Computed values

1. Mo(CH2CHCH2)Cp(CO)2 adsorbed on Mo(110) precovered with 9.1 NH per nm², surface cell area 1.75 nm²: r²SCAN+rVV10//rev-vdW-DF2 (remark: the same calculation in rev-vdW-DF2 missed its lab check on clean surfaces; it may split as it lands; the layer has a lower arrangement that the search missed) adsorption energy relative to that on the clean surface (positive = destabilized) 2.16 eV
2. SiH₃CH₃ adsorbed on Cl-precovered (9.1 nm⁻²) Si-terminated NbSi₂(101̄2), surface cell area 1.53 nm²: RPBE//rev-vdW-DF2 (remark: the same calculation in rev-vdW-DF2 missed its lab check on clean surfaces; the surface itself rearranges; an adsorbed state may be short-lived; the layer has a lower arrangement that the search missed; the search may have missed a lower arrangement of the layer; may include a further rebuilding of the surface; it binds differently on the clean surface) adsorption energy relative to that on the clean surface (positive = destabilized) 0.26 eV
3. monatomic nitrogen adsorbed on the (111) facet of Ir after adsorption of ethyl-Cp groups to an areal density of 1.9 nm⁻², surface cell area 1.61 nm²: RPBE//rev-vdW-DF2 (remark: the same calculation in rev-vdW-DF2 missed its lab check on clean surfaces; the clean surface's cell may differ in width) adsorption energy relative to that on the clean surface (positive = destabilized) 0.23 eV
4. CH₂CH₂OH* on Rh(111) with C5H5 preadsorbed at 1.9 nm⁻², surface cell area 1.57 nm²: rev-vdW-DF2 (remark: this method missed its lab check on clean surfaces; the clean surface's cell may differ in width) adsorption energy relative to that on the clean surface (positive = destabilized) 0.14 eV
5. Co(acac)3 adsorbed on Si-terminated CoSi2(111) precovered with 16.1 Si per nm², 1.49 nm² cell, acac: acetylacetonate: rev-vdW-DF2 (remark: this method missed its lab check on clean surfaces; it binds differently on the clean surface) adsorption energy relative to that on the clean surface (positive = destabilized) -0.74 eV
6. Ru(acac) adsorbed on Al-terminated RuAl(100) precovered with 7.4 Al per nm², 1.61 nm² cell, acac: acetylacetonate: r²SCAN+rVV10//rev-vdW-DF2 (remark: the same calculation in rev-vdW-DF2 missed its lab check on clean surfaces; the surface itself rearranges; the clean surface's cell may differ in width) adsorption energy relative to that on the clean surface (positive = destabilized) -1.34 eV
7. MoOCl₄ adsorbed on Cl-precovered (7.4 nm⁻²) Si-terminated Mo₃Si(110), surface cell area 1.35 nm²: rev-vdW-DF2 (remark: this method missed its lab check on clean surfaces; the layer rearranges into a higher form than its reference, and a lower one may exist; it binds differently on the clean surface) adsorption energy relative to that on the clean surface (positive = destabilized) 2.36 eV